intermetallic TiAu2Al (space group Fm-3m), Pt incorporated on the Au sublattice, 1-in-16 replacement by DFT-r2SCAN → length of lattice vector a 6.402 Å, doped-site bond distance d_avg, averaged over the 8 nearest neighbours 2.702 Å, volume change per atom -0.461 %
V2CAs2 (space group R-3m), 2D slab, 1 monolayer by DFT (LDA) (remark: doubtful: it includes the strain energy of another functional's geometry) → formation energy per atom -0.41 eV per atom
TiWNi2Si2 (titanium tungsten nickel silicide) (space group P21/m), (010) surface, slab thickness = 7.2 Å by DFT (LDA) (remark: doubtful: it includes the strain energy of another functional's geometry) → surface formation energy 3.01 J/m2
Cr2Si2O7 (space group C2/m), neutral Si vacancy defect, 33-atom supercell by BEEF-vdW (remark: not the ground state) → net spin magnetic moment per cell 14 μ_B, maximum local spin moment 2.691 μ_B
VPt2Pd (space group P4/mmm), neutral V-on-Pd antisite, 32-atom cell by DFT-r2SCAN → mean density of states in a window of roughly ±0.4 eV centred on EF 0.847 states/eV per atom, spin polarisation near the Fermi level 63.87 %, net spin magnetic moment per cell 14.4 μ_B, maximum local spin moment 1.817 μ_B
InBiTe2 (indium bismuth telluride) (space group R3m), Tl incorporated on the In sublattice, 1-in-7 replacement by revTPSS (remark: doubtful: it includes the strain energy of another functional's geometry) → substitution energy E_sub -0.32 eV
Sc4IrPd3 (space group P4/mmm) by DFT-HSE06 → mean density of states in a window of roughly ±0.4 eV centred on EF 0.435 states/eV per atom
intermetallic MgPt2In (space group I4/mmm) by OFR2 (remark: doubtful: it includes the strain energy of another functional's geometry) → formation energy per atom -0.70 eV per atom